Formula & Case & Functional & Remark & Minimum recoil kinetic energy needed to escape the surface [eV] & Ratio of threshold recoil energy to frozen-atom removal energy \\
\hline
H/Si(110) (initially one H atop each surface Si) with 4.8 × 10¹⁴ cm⁻² of added HCl & recoil ejection of SiHCl2 from the surface, 1.25 nm² cell, 0 K, initial velocity along the outward normal given to the whole SiHCl$_2$ unit, which is anchored by 1 Si-Si bond and whose Si sits 1.91 Å below the top atom & r2SCAN molecular dynamics & this method missed its lab check on differences between elements' cohesive energies; may be off, as the trajectory didn't conserve energy well; the threshold for a recoil of one of its atoms alone could be quite different & 4.74 & 1.65 \\